Calculations on Fr2AgF6 [I4/mmm] with r²SCAN yield a cell volume per atom of 22.0 A^3/atom.
Calculations on MoNi2Au [P4/mmm, no. 123] with r²SCAN yield an imaginary part of the interband dielectric function at 3 eV of 20 and an imaginary part of the interband dielectric function at 5 eV of 6.6.
Calculations on V3Rh2Ir3 [Immm, no. 71] with r²SCAN yield an imaginary part of the interband dielectric function at 0.5 eV of 104, an imaginary part of the interband dielectric function at 0.75 eV of 67, an imaginary part of the interband dielectric function at 1 eV of 54, an imaginary part of the interband dielectric function at 1.25 eV of 47, an imaginary part of the interband dielectric function at 1.5 eV of 52 and an imaginary part of the interband dielectric function at 2 eV of 49.
Calculations on V2NiGa [P4/mmm, no. 123] with r²SCAN yield a largest sphere-integrated spin magnetic moment of 1.03 μ_B and a relative energy of the lowest-lying non-altermagnetic spin structure (lowest altermagnet taken as zero) of -6.0 meV per magnetic atom.
With r²SCAN, we obtain for ZnInAl [Pm, no. 6] a 3d-projected local density of states at the Fermi level per eV per zinc atom of 0.010, a 5s-projected local density of states at the Fermi level per eV per indium atom of 0.12, a 5p-projected local density of states at the Fermi level per eV per indium atom of 0.31 and a 3p-projected local density of states at the Fermi level per eV per aluminum atom of 0.22.
With r²SCAN, we obtain for Ca8LaPt6 [R-3, no. 148] a hyperbolic bandwidth of 0.00 eV and an interband ε_2 averaged over 800–2500 nm of 34.
With r²SCAN, we obtain for Ti6FeTe2 [P-62m, no. 189] a ρλ product along the least favorable axis of 59.9 ×10⁻¹⁶ Ω m² and a current spin polarization of 22 %.
With r²SCAN, we obtain for La2ScVS6 [P21/c] an average atomic basin volume of lanthanum from Bader analysis of 20.6 Å3, an average atomic basin volume of scandium from Bader analysis of 9.9 Å3, an average atomic basin volume of vanadium from Bader analysis of 9.8 Å3 and an average atomic basin volume of sulfur from Bader analysis of 26.3 Å3.
Calculations on Ca2PaP3 [C2/m, no. 12] with r²SCAN yield an E_form of -1.48 eV/atom.
With r²SCAN, we obtain for Cu7Zn4Al [P-1] a modulus of elasticity in shear of 43.0 GPa, a tensile modulus of 117 GPa, a ν of 0.36, a density of 8.23 g/cc, a bulk modulus −V(∂P/∂V) of 138 GPa and a universal anisotropy factor A_U of 2.5.
With HSE06, we obtain for CsRb2OsCl8 [P2/m] a calculated E_gap of 0.61 eV.
With r2SCAN+rVV10, we obtain for Ba3Mg2Sb4 [C2/m, no. 12] a C46 of 4.6 GPa.
Calculations on La5AuS4 [C2/m] with r2SCAN+rVV10 yield a D(E_F) of 0.71 per eV per atom.
Calculations on V12Al3Sn [Pmmm] with r²SCAN yield a net spin moment of 0.00 Bohr magnetons per atom.
With r2SCAN+SOC, we obtain for KNa2PO3S [Cm] a spin splitting of the valence band of 2 meV and a spin-orbit-induced spin splitting in the conduction band of 0.00 meV.
Calculations on Sr2HTeF [I-4m2] with HSE06 yield a calculated minimum direct energy gap of 2.99 eV, a calculated electronic band gap E_g with SOC included of 2.70 eV and a calculated lowest direct bandgap including spin-orbit interaction of 2.72 eV.